{"formula": "o-HfO2", "sg": "Pca2_1", "case": "pair made of Mg on the Hf site and Si on the Hf site, in its lowest form at each charge", "xc": "DD-r²SCAN", "remark": "the supercell may bias an open shell's anisotropy; not checked against measurements", "slope of the formation energy with tensile biaxial strain in the (001) plane (charge -3, Fermi level at the valence band top) [meV/%]": -136, "slope of the formation energy with tensile strain under uniaxial stress along [100] (charge -3, Fermi level at the valence band top) [meV/%]": 16}